First-principles data

DFT-PBE run on (100)-oriented Cu₃Sn surface (Pmmn), 6.5 Å thick layer finished: mean nearest-neighbor separation = 2.634 Å, z_max − z_min of the slab's atomic positions = 4.912 Å, shortest interatomic distance d_min = 2.543 Å
DFT-PBEsol run on Pd₂Au₃Ag (C2/m) finished: DOS within ~0.2 eV of E_F = 0.341 states/eV per atom
DFT (LDA) run on (101̄0)-oriented Sc₂GaN₃ surface (P3̄m1), 10.9 Å thick layer finished: ionization potential (IP) = 4.67 eV
HSE06@PBE run on (110)-oriented B1 LiCl surface, 3.6 Å thick layer finished: calculated bandgap energy = 6.47 eV; vs measured: bulk LiCl (rock salt, Fm-3m): band gap = 9.4 eV (mostly low-temperature values)
DFT-PBE run on Cd₂InVAs₄ (I4̄), Tl substituting for Cd (site 2 of 2), 1 out of 8 finished: lattice parameter a = 6.107 Å, c lattice constant = 11.77 Å, average distance from the dopant site to its 4 nearest neighbors = 2.770 Å, change in average atomic volume = 0.692 %
DFT-PBEsol run on (112̄0)-oriented In₂PAs surface (R3m), 4.2 Å thick layer finished: mean nearest-neighbor separation = 2.526 Å, z_max − z_min of the slab's atomic positions = 2.814 Å, shortest interatomic distance d_min = 2.483 Å
DFT-PBE run on Cu₅Zn₈ (I4̄3m), neutral Cu-on-Zn antisite (11-fold site), 26-atom host supercell finished: average outward displacement of the defect's nearest neighbors = -0.026 Å, maximum host-atom displacement Δr_max = 0.077 Å
DFT-PBEsol run on SnSiO4 (Cmmm), neutral Sn vacancy, under -1.5% of biaxial strain in the (010) plane ({110} on the underlying tetragonal axes), 24-atom cell, from the pure elements (remark: doubtful) finished: ΔE_f = 9.24 eV
DFT (LDA) run on Li₄Se₃S (P3m1) finished: ΔH_f = -0.94 eV atom⁻¹
DFT-PBE run on Ta3SbO10 (Pm), N substituting for O (site 1 of 10), 5% N (remark: doubtful) finished: maximum local spin moment = 0.613 μB
DFT-PBEsol run on (110)-oriented Li₃Cl₂I surface (I4/mmm), 11.0 Å thick layer finished: E_vac − E_CBM = 1.51 eV
DFT-PBEsol run on VWS2Se2, Fe substituting for W in a sheet, 25% Fe (remark: doubtful) finished: vertical distance between the top and bottom atoms = 3.176 Å, average distance from the dopant site to its 6 nearest neighbors = 2.323 Å, change in the in-plane area per atom = -1.783 %